Ba₂O₆PbPt₂Sr (Cm), -0.8% biaxial strain in the (010) plane | SevenNet-l3i5 (machine-learned potential) | lowest Γ-point phonon frequency excluding acoustic modes (imaginary reported as negative) -33.14 cm-1
TaAu₄ intermetallic (I4/mmm) | r²SCAN | near-Fermi-level density of states (DOS, window half-width ≈ 0.4 eV) 0.421 states/eV per atom